Q: What does r2SCAN+rVV10 give for a slab model of the monoclinic HfO$_2$ (101) surface (P21/c, free-standing, 8 cation layers) (2 H$_2$O adsorbed on each surface per 41 Å² cell) (remark: not checked against measurements)?
A: The average Bader charge per cation in cation layer 1 from each surface, both sides averaged is 2.63 e, the average Bader charge per cation in cation layer 2 from each surface, both sides averaged is 2.66 e, the average Bader charge per cation in cation layer 3 from each surface, both sides averaged is 2.65 e and the average Bader charge per cation in cation layer 4 from each surface, both sides averaged is 2.66 e.

Task: estimate the r2SCAN+rVV10 result for a freestanding ZrO$_2$ membrane with (110) faces and 8 cation layers, derived from the cubic Fm-3m polymorph (3 H$_2$O adsorbed on each surface per 36 Å² cell) (remark: not checked against measurements; the film left that phase as it relaxed, and what it became depends on the search).
Answer: average Bader charge per cation in cation layer 1 from each surface, both sides averaged 2.69 e, average Bader charge per cation in cation layer 2 from each surface, both sides averaged 2.69 e, average Bader charge per cation in cation layer 3 from each surface, both sides averaged 2.68 e and average Bader charge per cation in cation layer 4 from each surface, both sides averaged 2.68 e

Q: What does r2SCAN+rVV10 give for an unsupported 8-cation-layer Hf$_{0.5}$Zr$_{0.5}$O$_2$ (112) slab cleaved from the tetragonal P42/nmc phase (orientation referred to a 3.6 Å × 3.6 Å × 5.2 Å cell, cation planes alternately Hf and Zr, peroxide formed by adding 3 O per 37 Å² to each face) (remark: not checked against measurements; it may have no barrier to the lower form; only metastable)?
A: The mean cation Bader charge Q$_B$ in cation layer 1 from the higher-vacuum-level side is 2.63 e, the mean cation Bader charge Q$_B$ in cation layer 2 from the higher-vacuum-level side is 2.64 e, the mean cation Bader charge Q$_B$ in cation layer 3 from the higher-vacuum-level side is 2.70 e, the mean cation Bader charge Q$_B$ in cation layer 4 from the higher-vacuum-level side is 2.67 e, the mean cation Bader charge Q$_B$ in cation layer 5 from the higher-vacuum-level side is 2.67 e and the mean cation Bader charge Q$_B$ in cation layer 6 from the higher-vacuum-level side is 2.70 e.